| Formula | Symmetry | Case | Theory | Remark | Result |
|---|---|---|---|---|---|
| AuSr2Ge3 | Fmmm | point defect Pb(Ge) (site 2 of 2), 1 in 12 | r2SCAN+SOC | doubtful: it includes the strain energy of another functional's geometry | substitution energy 0.73 eV |
| LaOBr | P4/nmm | (100) surface, 12.3 Å film | HSEsol | - | electron affinity 1.28 eV |
| Cu3AsS4 | P-43m | - | GGA-PBEsol | doubtful: the average over energy may be far from the value at the Fermi level itself, and can even change the other way | density of states within about 0.4 eV of the Fermi level 0.399 states/eV per atom |
| cobalt(III) phosphate | Pnma | point defect Ir(Co), 1 in 8 | r2SCAN+rVV10 | not the ground state | net spin moment of the cell 28 μB; largest spin moment on one atom 3.009 μB |
| BiAlMg2O6 | R3 | neutral point defect Va(Mg) (site 2 of 2), 40-atom cell | HISS | - | computed widest gap near the Fermi level 1.656 eV; computed gap between filled and empty levels 0.279 eV; net spin moment of the cell 2 μB; largest spin moment on one atom 0.525 μB |
| trivanadium heptaoxide | Pmmn | - | rVV10 | doubtful: the moment doesn't fit the electron count, so bands are partly filled on this k-mesh | computed widest gap near the Fermi level 1.508 eV; computed gap between filled and empty levels 0.000 eV |
| NbS2Br2 | C2/m | sheet, 2 layers | MVS | - | ionization potential 5.95 eV |
| AlInSb2(100) surface | P-4m2 | 11.2 Å film | r²SCAN | - | surface energy 0.54 J/m² |
| Sc3GeS2 | Immm | (001) surface, 5.6 Å film | r²SCAN | - | surface energy 1.22 J/m² |
| W3TaSe7Te | P3m1 | point defect Mo(W) (site 1 of 3), 8.33% Mo | HSE06+D3(BJ) | - | spin polarisation near the Fermi level -13.52 %; net spin moment of the cell 3.455 μB; largest spin moment on one atom 0.434 μB |
| Bi2Si3O9 | P63/m | - | GGA-PBEsol | - | computed widest gap near the Fermi level 3.383 eV; computed gap between filled and empty levels 3.383 eV |
| Al3Y2Si2 | C2/m | point defect Zr(Y), 1 in 8 | r2SCAN+SOC | - | density of states within about 0.4 eV of the Fermi level 0.261 states/eV per atom |
| Ta3Fe3Co5Sn | Cm | - | r²SCAN | - | computed band gap 0.00 eV |
| KAg2 | P63/mmc | La substituting for K, 1 in 12 | GGA-PBEsol | - | density of states within about 0.4 eV of the Fermi level 0.337 states/eV per atom |
| Pb5S2I6 | C2/m | sheet, 3 layers | rVV10 | - | hole mass (harmonic mean over directions) 1.316 m_e |
| Ru5Pt4 | I4/mmm | (001) surface, 7.6 Å film | r2SCAN+SOC | - | work function 5.28 eV |